r2SCAN-D4//ωB97X-D3(BJ) predicts that the gas-phase dissociative ionization e⁻ + SbCl2(OiPr) → SbCl(OiPr) + Cl⁺ + 2 e⁻ (remark: not checked against measurements) has a thermochemical threshold energy at 0 K of 16.61 eV. PBE0-D3(BJ)//ωB97X-D3(BJ) predicts that the gas-phase dissociative ionization e⁻ + Ni(allyl)(hfac) → Ni(allyl)⁺ + hfac + 2 e⁻ (hfac: hexafluoroacetylacetonato) (remark: not checked against measurements) has a thermochemical threshold energy at 0 K of 11.59 eV. PBE0-D3(BJ)//ωB97X-D3(BJ) gives the gas-phase ion-pair formation e⁻ + Si(OMe)3(Me-amd) → Si(OMe)3⁺ + Me-amd⁻ + e⁻ (Me-amd: N,N'-dimethylacetamidinato) (remark: not checked against measurements) a thermochemical threshold energy at 0 K of 8.79 eV. CCSD(T)//ωB97X-D3(BJ) predicts that the gas-phase dissociative ionization e⁻ + PPhCl2 → PPhCl⁺ + Cl + 2 e⁻ (remark: not checked against measurements) has a thermochemical threshold energy at 0 K of 10.74 eV. r2SCAN-D4//ωB97X-D3(BJ) gives the gas-phase dissociative ionization e⁻ + MgCp(OSiMe3) → MgCp⁺ + OSiMe3 + 2 e⁻ (remark: not checked against measurements) a thermochemical threshold energy at 0 K of 11.39 eV. B2GP-PLYP-D3(BJ)//ωB97X-D3(BJ) predicts that the gas-phase dissociative electron attachment e⁻ + V(SiMe3)Cl3 → V(SiMe3)Cl2 + Cl⁻ (remark: not checked against measurements; spin-contaminated) has a thermochemical threshold energy at 0 K of 0.11 eV. B2GP-PLYP-D3(BJ)//ωB97X-D3(BJ) predicts that the gas-phase dissociative ionization e⁻ + Si(NMe2)4 → Si(NMe2)3 + NMe2⁺ (rearranged) + 2 e⁻ (remark: not checked against measurements) has a thermochemical threshold energy at 0 K of 9.93 eV. PBE0-D3(BJ)//ωB97X-D3(BJ) gives the gas-phase dissociative ionization e⁻ + MoO(NMe2) → MoO + NMe2⁺ (rearranged) + 2 e⁻ (remark: not checked against measurements) a thermochemical threshold energy at 0 K of 9.40 eV. ωB97M-V//ωB97X-D3(BJ) predicts that the gas-phase dissociative ionization e⁻ + PtHMe(cod) → PtMe(cod)⁺ + H + 2 e⁻ (cod: 1,5-cyclooctadiene) (remark: not checked against measurements) has a thermochemical threshold energy at 0 K of 9.40 eV. ωB97M-V//ωB97X-D3(BJ) predicts that the gas-phase dissociative ionization e⁻ + V(OH)(OEt)3 → V(OH)(OEt)2⁺ + OEt + 2 e⁻ (remark: not checked against measurements; a structure keeps a stray imaginary mode) has a thermochemical threshold energy at 0 K of 10.21 eV. B2GP-PLYP-D3(BJ)//ωB97X-D3(BJ) predicts that the gas-phase dissociative electron attachment e⁻ + WCl5(NMe3) → WCl4(NMe3) + Cl⁻ (remark: not checked against measurements) has a thermochemical threshold energy at 0 K of -0.87 eV. B2GP-PLYP-D3(BJ)//ωB97X-D3(BJ) gives the gas-phase dissociative ionization e⁻ + LaCp2Br → LaCp2⁺ + Br + 2 e⁻ (remark: not checked against measurements) a thermochemical threshold energy at 0 K of 9.46 eV. B2GP-PLYP-D3(BJ)//ωB97X-D3(BJ) predicts that the gas-phase dissociative ionization e⁻ + HfCl(NMe2)2 → HfCl(NMe2) + NMe2⁺ (rearranged) + 2 e⁻ (remark: not checked against measurements; the spin-orbit correction may lower a closed shell slightly too much) has a thermochemical threshold energy at 0 K of 9.67 eV. CCSD(T)//ωB97X-D3(BJ) gives the gas-phase dissociative ionization e⁻ + AlMe2(OtBu) → AlMe2 + OtBu⁺ (rearranged) + 2 e⁻ (remark: not checked against measurements) a thermochemical threshold energy at 0 K of 11.12 eV. ωB97M-V//ωB97X-D3(BJ) predicts that the gas-phase dissociative electron attachment e⁻ + Co(tBu-dad)2 → Co(tBu-dad)⁻ + tBu-dad (tBu-dad: 1,4-di-tert-butyl-1,4-diazabutadiene) (remark: not checked against measurements; spin-contaminated; a ground state's spin is unsure) has a thermochemical threshold energy at 0 K of 2.61 eV. r2SCAN-D4//ωB97X-D3(BJ) predicts that the gas-phase dissociative electron attachment e⁻ + Co(MeCp)(chd) → Co(chd) + MeCp⁻ (chd: 1,3-cyclohexadiene) (remark: not checked against measurements; the double hybrid and the other functionals disagree; a ground state's spin is unsure) has a thermochemical threshold energy at 0 K of 2.99 eV.